| Compound | Case | Method | Remark | Result |
|---|---|---|---|---|
| a-InGaO (In:Ga = 1:1) | Ga atom (bonded to 4 O at 1.80 to 1.88 Å), melt-quench model no. 5, without defects | LAK on r2SCAN geometries | such values missed their lab check; a learned potential made the glass | gallium-71 quadrupolar coupling C_Q 12.8 MHz |
| amorphous 2:3:1 indium-gallium-zinc oxide | Ga atom (bonded to 5 O at 1.83 to 2.08 Å), melt-quench model no. 6, without defects | r2SCAN with semicore states | such values missed their lab check; a learned potential made the glass | gallium-71 quadrupolar coupling C_Q -28.4 MHz |
| a-GaZnO (Ga:Zn = 5:1) | Ga atom (bonded to 5 O; to 6 O without the defect; 3.31 Å from the defect) at an O vacancy with one H 2.1 Å away (charge -1; as H on metal; the missing O was bonded to 3 Ga; the metals nearest to the vacant site are Ga at 1.5 Å, Ga at 1.6 Å, Ga at 2.1 Å, Ga at 3.2 Å and Zn at 3.3 Å) | LAK on r2SCAN geometries | such values missed their lab check; a learned potential made the glass; metals trap two of the electrons | gallium-71 quadrupolar coupling C_Q 26.9 MHz |
| amorphous In-Ga oxide (In:Ga = 1:5) | Ga atom (bonded to 4 O; to 5 O without the defect; 2.17 Å from the defect) at an O vacancy (charge 0; the missing O was bonded to 3 Ga; nearest metals Ga at 1.7 Å, Ga at 2.2 Å, Ga at 2.2 Å, Ga at 3.4 Å and Ga at 3.5 Å) | LAK on r2SCAN geometries | such values missed their lab check; a learned potential made the glass; includes a lasting rearrangement of the glass | gallium-71 quadrupolar coupling C_Q -18.5 MHz |
| a-InGaO (In:Ga = 1:2) | Ga atom (bonded to 6 O at 1.91 to 2.29 Å), melt-quench model no. 3, without defects | r2SCAN with semicore states | such values missed their lab check; a learned potential made the glass | gallium-71 quadrupolar coupling C_Q -8.9 MHz |
| amorphous In-Ga-Zn oxide (In:Ga:Zn = 1:4:1) | Ga atom (neighbours O at 1.79, 1.83 and 1.83 Å; H at 1.76 Å; nearest metal Ga at 3.16 Å; 1.76 Å from the defect) at an O vacancy holding one H (charge +1; as H on metal; the missing O was bonded to 3 Ga; nearest metals Ga at 1.8 Å, Ga at 2.0 Å, Ga at 2.5 Å, Ga at 3.4 Å and In at 3.6 Å) | HSE06 on r2SCAN geometries | such values missed their lab check; a learned potential made the glass | gallium-71 quadrupolar coupling C_Q 24.0 MHz; ηQ 0.40 |
| amorphous Ga-Zn oxide (Ga:Zn = 2:1) | Ga atom (bonded to 4 O; 3.77 Å from the defect) at an O vacancy (charge +2; the missing O was bonded to 3 Ga; nearest metals Ga at 1.9 Å, Ga at 1.9 Å, Ga at 2.1 Å, Ga at 3.2 Å and Zn at 3.5 Å) | HSE06 on r2SCAN geometries | such values missed their lab check; a learned potential made the glass; includes a lasting rearrangement of the glass | gallium-71 quadrupolar coupling C_Q -11.1 MHz |